Simulation summary

| compound | space group | functional | surface formation energy [J m-2] |
|---|---|---|---|
| V<sub>3</sub>O(201) surface | No. 12 | DFT (PBEsol) | 2.26 |
| TiTaAl<sub>2</sub>(100) surface | No. 139 | DFT (PBEsol) | 2.03 |